First-principles data

Formula; Functional; Shortest interfacial C–Si bond, adsorbate C to surface Si [angstrom]; Shortest interfacial C–Co bond, adsorbate C to surface Co [angstrom]; Shortest interfacial N–Si bond, adsorbate N to surface Si [angstrom]; d_max(C-N) within the adsorbate [angstrom]; d_C–C of the adsorbed species [angstrom]
CHN(CH)CH2CH2N* on Co/Si-terminated CoSi2(110); rev-vdW-DF2; 1.86; 2.17; 1.75; 1.46; 1.57